First-principles data

* [La(NH2OH)(OH)(H2O)6]²⁺ complex in water, square antiprismatic, singlet, ligand bound by 1 amine N, protonated at O on N; ligand, in any protonation state: hydroxylamine: ωB97M-V/SMD//B3LYP-D4 with 12 explicit outer waters Σq_IAO(outer H2O) 0.28 e
* an extra Ir atom in porous organosilicate glass (SiCOH) with two methyl groups to three Si, charge 0, mean over cells' lowest sites: HSE06 on r2SCAN geometries (remark: not checked against measurements; the glass is a bond-switching model) solution energy relative to a free Ir atom -2.49 eV
* NO adsorbed on the Ir(111) surface with 1.9 preadsorbed EtCp ligands per nm², 1.61 nm² cell: r2SCAN+rVV10//rev-vdW-DF2 (remark: the same calculation in rev-vdW-DF2 missed its lab check on clean surfaces; the layer rearranges into a lower form than its reference) adsorption energy ΔE_ads (exothermic negative) -2.35 eV
* Q³ α-cristobalite SiO2(101) surface (4.9 SiOH nm⁻²), band of the O-H stretch of hydrogen-bonded OH bonded to Si (one mode per cell) at the reacting site before the step O-HfCl3* + NH3 → O-HfCl2(NH2)* + HCl (earlier: HfCl4 binds at O-H and loses Cl as HCl), 1.6 nm² cell: PBEsol (remark: such values missed their lab check in r2SCAN+rVV10) wave number (harmonic) 3441 cm⁻¹
* amorphous In2O3, O atom (bonded to 4 In at 2.13 to 2.21 Å), defect-free, quenched sample 7: r2SCAN with semicore states (remark: such values missed their lab check; a learned potential made the glass) oxygen-17 quadrupolar coupling C_Q -1.17 MHz
* alpha-Al2O3 [R-3c], Ge on Al's site next to Mg on Al's site, in its lowest form at each charge: HSE06 (remark: not checked against measurements) relaxation volume of the defect with charge 0 5.3 Å³, biaxial strain coefficient of the formation energy, (001) plane, tensile strain positive, charge state q = 0 -145 meV/%, strain derivative of the defect formation energy under uniaxial tension along [100], charge state 0 -51 meV/%
* SiCl4 adsorbed on Si-terminated NbSi2(10-12) precovered with 13.7 Si per nm², 1.53 nm² cell: rev-vdW-DF2 (remark: the layer has a lower arrangement that the search missed) net atoms-in-molecules (AIM) charge of the adsorbate -0.05 e, adsorption-induced work function shift Δφ -0.09 eV, upper end of the adsorbate's harmonic vibrational spectrum 592 cm⁻¹
* clean (110)-oriented GaSb surface, neutral Sn atom on Ga's site, 1.58 nm² cell: r2SCAN+rVV10 (remark: this method missed its lab check) ΔE_seg(L6→L1, the top layer), negative for favourable segregation -0.91 eV, 6th-to-2nd-layer segregation energy, negative when segregation is favoured -0.33 eV, subsurface segregation energy from layer 6 to layer 3, negative if favored -0.23 eV, layer-6-to-layer-4 segregation energy, negative values favour segregation -0.12 eV